First-principles data

Task: estimate the DFT (PBEsol) result for VRu4Si3 (P4/mmm).
Answer: cell length a 4.127 angstrom, c-axis length 5.868 angstrom, D_calc 8.962 g/cm^3, mean nearest-neighbour distance 2.522 angstrom and mean nearest-neighbour (NN) distance of ruthenium for a coordination number of 14 2.700 angstrom